First-principles data

## ordered BeSe0.5S0.5 (No. 122)
r2SCAN results
largest electro-optic tensor element rij: 0.33 pm/V
maximum n³r: 4.05 pm/V
largest n³r divided by the dielectric constant along the field: 0.55 pm/V

## AlLiSe2 (No. 33)
r2SCAN results
largest electro-optic tensor element rij: 0.44 pm/V

## Al2CuAgS4 (No. 121)
r2SCAN results
largest electro-optic tensor element rij: 0.40 pm/V
maximum n³r: 5.20 pm/V
largest n³r divided by the dielectric constant along the field: 0.70 pm/V